Calculated properties

Calculations on Ga₄La₃Ge₄ (Immm) with r2SCAN yield a CIE 1976 lightness of 80, a color coordinate a* of 0.00, a b* of 5 and a CIELAB chroma C* of 5.
With r2SCAN, we obtain for Ru₄TaHf₅ (P4/mmm) a CIE 1976 lightness of 77, a color coordinate a* of 1, a b* of 5 and a CIELAB chroma C* of 5.
Calculations on Pd₆La₂Ge₃ (P6̄2m) with r2SCAN yield a CIE 1976 lightness of 78, a color coordinate a* of -3, a b* of 2 and a CIELAB chroma C* of 4.
With r2SCAN, we obtain for ZrNaS₂ (R3̄m) a CIE 1976 lightness of 42, a color coordinate a* of 1, a b* of -25 and a CIELAB chroma C* of 25.